RbAu2PSe4 (I222) by PET-MAD-S 1.6 (machine-learned potential) (remark: without LO-TO splitting) => highest zone-center phonon 404 cm-1